{"formula": "arsenolite (As4O6)", "sg": "Fd-3m", "xc": "r²SCAN+rVV10", "elastic shear modulus [GPa]": 11, "Young's modulus [GPa]": 27, "expt.": "As4O6 (amorphous): shear modulus = 4.5 GPa, Young's modulus = 11.9 GPa"}
{"formula": "Ba3Ge5", "sg": "Cmcm", "xc": "DFT (LDA)", "elastic shear modulus [GPa]": 27, "Young's modulus [GPa]": 67}
{"formula": "Sr4BiV6WO22", "sg": "P1", "xc": "DFT (r2SCAN)", "elastic shear modulus [GPa]": 34, "Young's modulus [GPa]": 89}
{"formula": "CoZr31N32", "sg": "Pm-3m", "xc": "DFT (r2SCAN)", "elastic shear modulus [GPa]": 157, "Young's modulus [GPa]": 392}
{"formula": "CuAlSiSe4", "sg": "I-4", "xc": "r²SCAN+rVV10", "elastic shear modulus [GPa]": 27, "Young's modulus [GPa]": 69}
{"formula": "Ti4Cd2N", "sg": "Fd-3m", "xc": "DFT (r2SCAN)", "elastic shear modulus [GPa]": 57, "Young's modulus [GPa]": 151}
{"formula": "K2Ca2Si2O7", "sg": "P-31m", "xc": "DFT (r2SCAN)", "elastic shear modulus [GPa]": 53, "Young's modulus [GPa]": 136}
{"formula": "BaMo(AsO4)2", "sg": "C2/m", "xc": "r²SCAN+U", "elastic shear modulus [GPa]": 33, "Young's modulus [GPa]": 84}